crystal	space group	system	functional	remark	atomic spin population (Voronoi partitioning) [electrons]
diamond-cubic Ge	Fd-3m	As on Ge's site next to a vacancy of Ge, at the measured lattice, charge -2, spin 1/2, about Cs symmetry, nucleus: Ge with 4 Ge at 2.45 to 2.49 Å, 4.32 Å from the atom with the most spin, mean of 2 alike	r²SCAN on HSE06 geometries	probably depends on the cell's size; sensitive to the k-mesh	0.035